Simulation summary

GGA-PBE predicts that the (11-20) facet of TaGe2Sb in R3m (3.7 Å thick layer) (remark: doubtful: it includes the strain energy of another functional's geometry) has a specific surface energy of 0.7 J m-2.
MACE-MPA-0 (machine-learned potential) gives the (10-10) facet of InGaBiI in P6_3mc (4.4 Å thick layer) a specific surface energy of 0.1 J m-2.
GGA-PBE gives the (100) facet of Nb2CN in C2/m (13.4 Å thick layer) a specific surface energy of 1.3 J m-2.
r²SCAN+rVV10 gives the (110) facet of Heusler MnCo2Sb (6.3 Å thick layer) (remark: doubtful: it includes the strain energy of another functional's geometry) a specific surface energy of 2.0 J m-2.
GGA-PBE gives the (11-20) facet of TiTaCAl in R3m (9.2 Å thick layer) a specific surface energy of 2.5 J m-2.
GGA-PBE predicts that the (11-20) surface of InGaAl2P4 in R3m (5.9 Å film) (remark: doubtful: it includes the strain energy of another functional's geometry) has a specific surface energy of 0.8 J m-2.
GGA-PBEsol predicts that the (110) facet of zinc-blende BP (12.8 Å thick layer) has a specific surface energy of 2.2 J m-2.
GGA-PBEsol predicts that the (100) facet of Nb5V2 in C2/m (13.9 Å thick layer) has a specific surface energy of 2.5 J m-2.
GGA-PBEsol gives the (11-20) surface of TiN in P-6m2 (8.6 Å film) a specific surface energy of 2.6 J m-2.
GGA-PBE predicts that the (001) facet of HfVGe in I4/mmm (7.2 Å thick layer) has a specific surface energy of 1.8 J m-2.
SevenNet-l3i5 (machine-learned potential) gives the (11-20) surface of LaYO3 in P3m1 (5.7 Å film) a specific surface energy of 1.1 J m-2.
GGA-PBEsol predicts that the (110) facet of W6C5 in C2/m (4.4 Å thick layer) has a specific surface energy of 2.8 J m-2.
r²SCAN predicts that the (110) facet of D03 Fe3Al (8.1 Å thick layer) (remark: doubtful: it includes the strain energy of another functional's geometry) has a specific surface energy of 2.1 J m-2.
SevenNet-l3i5 (machine-learned potential) gives the (101) surface of W2B in I4/mcm (5.4 Å film) a specific surface energy of 3.8 J m-2.
GGA-PBEsol gives the (100) facet of CoPdGe in P4/nmm (8.9 Å thick layer) a specific surface energy of 1.8 J m-2.
GGA-PBE gives the (101) facet of Ta2Si in I4/mcm (7.9 Å thick layer) a specific surface energy of 2.6 J m-2.